| compound | space group | case | theory | remark | result |
|---|---|---|---|---|---|
| WMo2S2Se2Te2 | P3m1, no. 156 | under biaxial strain of -2% in the (0001) plane | r²SCAN+D3(BJ) | - | (0001) out-of-plane strain 0.728 % |
| MnFe8Ni3 | Pmmm, no. 47 | - | MS1 | - | volume per atom 11.6 Å³ per atom |
| UIrGa5 | P4/mmm, no. 123 | +0.5% [100] uniaxial strain | DFT-LDA | - | electronic density of states near the Fermi level (within about 0.2 eV) 0.624 states/eV per atom |
| ordered In0.25Al0.75As | Pc, no. 7 | - | sX-LDA | - | computed band gap Eg 1.72 eV |
| ScZr4TiSi4 | P4/m, no. 83 | - | GGA-PBEsol | without LO-TO splitting | maximum zone-center phonon frequency (no LO-TO splitting) 413 cm⁻¹ |
| TiRu4Ge3 | I4/mmm, no. 139 | - | GGA-PBEsol | - | incompressibility 243 GPa |
| CeCo2Al3 | P6/mmm, no. 191 | - | LDA+SOC | - | electronic density of states near the Fermi level (within about 0.2 eV) 1.506 states/eV per atom; largest on-site spin moment 0.025 μB |
| CoNi3Cu2 | P3m1, no. 156 | under uniaxial strain of +2.4% in the [11-20] direction, other dimensions fixed | GGA-PBEsol | - | net spin moment 0.53 μB per atom |
| InBrF | C2/m, no. 12 | - | B3LYP | - | computed band gap Eg 3.23 eV |
| LaAuCuGa2 | P4/nmm, no. 129 | - | PBEsol+D3(BJ) | doubtful: it includes the strain energy of another functional's geometry | enthalpy of formation -0.57 eV/atom |
| WCu5 | Amm2 | -3% biaxial strain in the (100) plane | GGA-PBEsol | - | volume per atom 11.9 Å³ per atom |
| Cd3Sn3Se5Te | C2/m, no. 12 | - | PET-OMAD-S (machine-learned potential) | without LO-TO splitting | maximum zone-center phonon frequency (no LO-TO splitting) 149 cm⁻¹ |